First-principles data

Crystal, Symmetry, System, Theory, Remark, Surface formation energy [J/m2]
tetragonal TaVGe (100) surface, "P4/nmm, no. 129", d_slab = 8.9 Å, PBEsol, -, 2.7
rhombohedral Nb₃W₂Mo₂ (101̄1) surface, "R3̄m, no. 166", d_slab = 7.7 Å, HISS, doubtful: it includes the strain energy of another functional's geometry, 3.7
tetragonal CaMnSb₂ (100) surface, "P4/nmm, no. 129", d_slab = 6.4 Å, PBEsol, not the ground state, 0.8
tetragonal TiNb (110) surface, "P4/mmm, no. 123", d_slab = 14.5 Å, PET-OMAD-S (machine-learned potential), -, 1.8
orthorhombic TaPt₂ (001) surface, "Pnma, no. 62", d_slab = 4.3 Å, PBEsol, -, 2.4
Pb2CdSTe2, P-3m1, "(11-20) surface, 4.3 Å film", PBEsol, -, 0.2
monoclinic In₃Ga₂P₅ (100) surface, "C2, no. 5", d_slab = 13.5 Å, r2SCAN, -, 1.2
tetragonal AgCu₂PSe₄ (100) surface, "I4̄2m, no. 121", d_slab = 5.7 Å, LDA, doubtful: it includes the strain energy of another functional's geometry, 0.6
monoclinic Tl₂HfSe₃ (010) surface, "P2₁/m, no. 11", d_slab = 5.9 Å, BLYP, doubtful: it includes the strain energy of another functional's geometry, 0.1
monoclinic Rb₂TiBr₄I₂ (010) surface, "C2/m, no. 12", d_slab = 3.7 Å, r2SCAN, -, 0.1
hexagonal Hf₂ZnC (101̄0) surface, "P6₃/mmc, no. 194", d_slab = 11.2 Å, HSE06, doubtful: it includes the strain energy of another functional's geometry, 2.2
cubic Ca₃Ir₄Sn₄ (100) surface, "I4̄3m, no. 217", d_slab = 8.0 Å, HSE06, doubtful: it includes the strain energy of another functional's geometry, 1.4
tetragonal TiTaNiAu (110) surface, "P4mm, no. 99", d_slab = 9.0 Å, HSE06, doubtful: it includes the strain energy of another functional's geometry, 2.2
rhombohedral TaNbC₂ (112̄0) surface, "R3m, no. 160", d_slab = 6.2 Å, N12, doubtful: it includes the strain energy of another functional's geometry, 3.5
tetragonal GdRu₄Sn₆ (100) surface, "I4̄2m, no. 121", d_slab = 10.2 Å, HSE06, doubtful: it includes the strain energy of another functional's geometry, 1.7
tetragonal Hf₂TaAu (110) surface, "P4/mmm, no. 123", d_slab = 7.1 Å, HSE06, doubtful: it includes the strain energy of another functional's geometry, 2.0